First-principles data

[r²SCAN] Ti-V-Mo compound Ti₃V₂Mo₃ (space group Immm, #71): average QTAIM atomic volume of Ti = 10.8 Å^3, average QTAIM atomic volume of V = 13.2 Å^3, average QTAIM atomic volume of Mo = 21.2 Å^3